Formula	Case	Functional	Remark	Result
the gas-phase ligand exchange Al(CH3)2Cl + AlH(CH3)2 → AlH(CH3)Cl + Al(CH3)3	-	ωB97M-V//ωB97X-D3(BJ)	not checked against measurements	H(products) − H(reactants) at 298 K 4.6 kJ/mol; Gibbs free energy of reaction at 100 °C and 1 bar 6.7 kJ/mol; Gibbs free energy of reaction at 200 °C and 1 bar 7.3 kJ/mol; Gibbs free energy of reaction at 300 °C and 1 bar 7.8 kJ/mol; Gibbs free energy of reaction at 400 °C and 1 bar 8.3 kJ/mol
the gas-phase ligand exchange Ni(tmeda)Cl2 + AlH3 → NiH(tmeda)Cl + AlH2Cl	tmeda: tetramethylethylenediamine	PBE0-D3(BJ)//ωB97X-D3(BJ)	not checked against measurements; a ground state's spin is unsure	H(products) − H(reactants) at 298 K 6.6 kJ/mol
vapor-phase conversion of SiH₂Cl₂ and SiH₃N(CH₃)₂ into SiHCl₂N(CH₃)₂ and SiH₄ by exchange of ligands	-	CCSD(T)//ωB97X-D3(BJ)	not checked against measurements	H(products) − H(reactants) at 298 K -33.4 kJ/mol
insertion channel of the gas-phase SiCl₂ + Al(CH₃)₂Cl reaction leading to Al(SiCl₂CH₃)(CH₃)Cl	-	r²SCAN-D4//ωB97X-D3(BJ)	-	H(products) − H(reactants) at 298 K -161.7 kJ/mol
gas-phase reaction Ta(NMe2)5 + HF → TaF(NMe2)4 + HNMe2	-	ωB97M(2)//PBE0-D3(BJ)	not checked against measurements	molar enthalpy of reaction, Δ_rH_m, at 298 K -107.2 kJ/mol
SiH₂Cl₂ + (CH₃)₃CNH₂ → SiHCl₂NHC(CH₃)₃ + H₂ (gas-phase protonolysis)	-	CCSD(T)//ωB97X-D3(BJ)	-	H(products) − H(reactants) at 298 K -65.8 kJ/mol
gas-phase reaction Zn(OMe)2 + H2O → Zn(OH)(OMe) + MeOH	-	ωB97M(2)//PBE0-D3(BJ)	not checked against measurements	molar enthalpy of reaction, Δ_rH_m, at 298 K -6.8 kJ/mol
the gas-phase reaction Hdmpd → CH3C(CH3)CHCCH2 + CH3	Hdmpd: 2,4-dimethyl-1,3-pentadiene, dmpd: 2,4-dimethylpentadienyl	ωB97M(2)//PBE0-D3(BJ)	-	298 K enthalpy of reaction 373.2 kJ/mol
the gas-phase reaction TaCl5 → TaCl4 + Cl	-	rev-vdW-DF2//PBE0-D3(BJ)	-	298 K enthalpy of reaction 374.4 kJ/mol
gas-phase reaction Zr(MeCp)(OiPr)3 → Zr(MeCp)(OH)(OiPr)2 + propene	-	r²SCAN-D4//PBE0-D3(BJ)	not checked against measurements	molar enthalpy of reaction, Δ_rH_m, at 298 K 75.7 kJ/mol
gas-phase reaction ZnCl(OiPr) → ZnCl(OH) + propene	-	CCSD(T)//PBE0-D3(BJ)	not checked against measurements	molar enthalpy of reaction, Δ_rH_m, at 298 K 60.5 kJ/mol
gas-phase reaction Ta(NtBu)(NMe2)3 + NH3 → Ta(NtBu)(NH2)(NMe2)2 + HNMe2	-	ωB97M(2)//PBE0-D3(BJ)	not checked against measurements	molar enthalpy of reaction, Δ_rH_m, at 298 K 15.1 kJ/mol
reaction of Si(CH₃)₄ with Si₂H₆ to form CH₃Si(CH₃)₂SiH₃ and SiH₃CH₃ in the gas phase	-	r²SCAN-D4//ωB97X-D3(BJ)	not checked against measurements	H(products) − H(reactants) at 298 K 9.0 kJ/mol
gas-phase reaction CoCp(C2H4)2 + H2 → CoH(C2H4)2 + CpH	-	r²SCAN-D4//PBE0-D3(BJ)	not checked against measurements; a ground state's spin is unsure	molar enthalpy of reaction, Δ_rH_m, at 298 K 183.0 kJ/mol
gas-phase reaction BH2(NiPr2) → BH2(NHiPr) + propene	-	ωB97M(2)//PBE0-D3(BJ)	not checked against measurements	molar enthalpy of reaction, Δ_rH_m, at 298 K 70.6 kJ/mol
gas-phase reaction BCl2(NiPr2) → BCl2(NHiPr) + propene	-	CCSD(T)//PBE0-D3(BJ)	not checked against measurements	molar enthalpy of reaction, Δ_rH_m, at 298 K 56.9 kJ/mol
the gas-phase protolysis Pt(CH3)3Cp + CH3OH → Pt(CH3O)(CH3)2Cp + CH4	-	ωB97M-V//ωB97X-D3(BJ)	this method missed its lab check on transition metals' reaction enthalpies	H(products) − H(reactants) at 298 K 25.4 kJ/mol; Gibbs free energy of reaction at 100 °C and 1 bar 41.4 kJ/mol; Gibbs free energy of reaction at 200 °C and 1 bar 45.5 kJ/mol; Gibbs free energy of reaction at 300 °C and 1 bar 49.5 kJ/mol; Gibbs free energy of reaction at 400 °C and 1 bar 53.6 kJ/mol
gas-phase reaction InH2(nPr) → InH + C3H8	-	ωB97M(2)//PBE0-D3(BJ)	not checked against measurements	molar enthalpy of reaction, Δ_rH_m, at 298 K -25.8 kJ/mol
gas-phase reaction AlH2(OH) → AlH + H2O	-	CCSD(T)//PBE0-D3(BJ)	not checked against measurements	molar enthalpy of reaction, Δ_rH_m, at 298 K 249.9 kJ/mol
gas-phase reaction Ir(EtCp)(cod) → Ir(cyclo[C(CH2)CHCHCHCH])(cod) + CH3	cod: 1,5-cyclooctadiene	r²SCAN-D4//PBE0-D3(BJ)	not checked against measurements	298 K enthalpy of reaction 295.5 kJ/mol
the gas-phase reaction PtO2 → Pt + O2	-	CCSD(T)//PBE0-D3(BJ)	not checked against measurements; spin-orbit coupling is treated only roughly; a ground state's spin is unsure; the program warned about an electronic state	298 K enthalpy of reaction 368.3 kJ/mol
gas-phase reaction La(NiPr2)3 → LaH(NiPr2)2 + iPrN=CMe2	-	ωB97M(2)//PBE0-D3(BJ)	not checked against measurements	molar enthalpy of reaction, Δ_rH_m, at 298 K 182.4 kJ/mol
gas-phase reaction PH2(NHMe) → PH + MeNH2	-	PBE0-D3(BJ)	not checked against measurements	molar enthalpy of reaction, Δ_rH_m, at 298 K 207.5 kJ/mol; ΔS_rxn at 298 K and 1 bar 143 J/(mol K)
gas-phase reaction Ge2H6 → GeH(GeH3) + H2	-	r²SCAN-D4//PBE0-D3(BJ)	not checked against measurements	molar enthalpy of reaction, Δ_rH_m, at 298 K 168.4 kJ/mol
the gas-phase reaction SiI3OH → SiI2OH + I	-	PBE0-D3(BJ)	not checked against measurements	298 K enthalpy of reaction 280.9 kJ/mol; ΔS_rxn (298 K, 1 bar) 145 J/(mol K)
gas-phase reaction GeH3I → GeH2 + HI	-	r²SCAN-D4//PBE0-D3(BJ)	not checked against measurements	molar enthalpy of reaction, Δ_rH_m, at 298 K 239.4 kJ/mol
In(CH₃)₃ + CH₃OH → In(CH₃O)(CH₃)₂ + CH₄ (gas-phase protonolysis)	-	CCSD(T)//ωB97X-D3(BJ)	-	H(products) − H(reactants) at 298 K -71.7 kJ/mol
the gas-phase reaction ZnI2 + H2O → ZnI(OH) + HI	-	ωB97M-V//PBE0-D3(BJ)	not checked against measurements	molar enthalpy of reaction, Δ_rH_m, at 298 K 110.1 kJ/mol; reaction free energy at 298 K and 1 bar 105 kJ/mol; reaction free energy at 500 K and 1 bar 101 kJ/mol; reaction free energy at 700 K and 1 bar 96 kJ/mol
the gas-phase ligand exchange Ru(dmpd)2 + Al(CH3)3 → Ru(dmpd)(CH3) + Al(dmpd)(CH3)2	dmpd: 2,4-dimethylpentadienyl	PW6B95-D3(BJ)//ωB97X-D3(BJ)	not checked against measurements	H(products) − H(reactants) at 298 K 212.9 kJ/mol
the gas-phase reaction Al(CH3)3 → Al(CH3)2 + CH3	-	ωB97M-V//PBE0-D3(BJ)	not checked against measurements	298 K enthalpy of reaction 356.6 kJ/mol
insertion channel of the gas-phase SiH₂ + IrH(CO)₄ reaction leading to Ir(SiH₃)(CO)₄	-	ωB97M-V//ωB97X-D3(BJ)	this method missed its lab check on transition metals' reaction enthalpies	H(products) − H(reactants) at 298 K -257.9 kJ/mol; Gibbs free energy of reaction at 100 °C and 1 bar -199.7 kJ/mol; Gibbs free energy of reaction at 200 °C and 1 bar -183.3 kJ/mol; Gibbs free energy of reaction at 300 °C and 1 bar -167.0 kJ/mol; Gibbs free energy of reaction at 400 °C and 1 bar -150.7 kJ/mol
the gas-phase reaction Mo(PhMe)2 → Mo(cyclo[C(CH2)CHCHCHCHCH])(PhMe) + H	-	optB88-vdW//PBE0-D3(BJ)	not checked against measurements	298 K enthalpy of reaction 352.0 kJ/mol